Calculated properties

HSE06 ΔSCF on r²SCAN geometries predicts that the Be–vacancy complex (Be_B–Va_N) in B1 N1 in F-43m (charge 0, atom: Be with 3 N at 1.63 Å, part of the defect) (remark: such values missed their lab check, which had only other elements) has a Be 1s core-level binding energy shift relative to substitutional Be on the B site in charge state -1 of 1.42 eV.

r²SCAN ΔSCF predicts that the Be–O complex (Be_In–O_P) in zinc-blende InP in F-43m (charge 0, atom: Be with 3 P at 2.14 Å, part of the defect) (remark: such values missed their lab check, which had only other elements; one k-point can split like atoms by about 0.3 eV) has a Be 1s core-level binding energy shift relative to substitutional Be on the In site in charge state -1 of 0.56 eV.

r²SCAN ΔSCF gives the Be–Ca complex (Be_Ga–Ca_Ga) in monoclinic Ga2O3 (charge 0, on the Ga site with 4 O at 1.84 to 1.87 Å and the Ga site with 6 O at 1.94 to 2.08 Å, atom: Be with 4 O at 1.57 to 1.72 Å, part of the defect) (remark: such values missed their lab check, which had only other elements) a Be 1s core-level binding energy shift relative to substitutional Be on the Ga site in charge state -1 of 0.95 eV.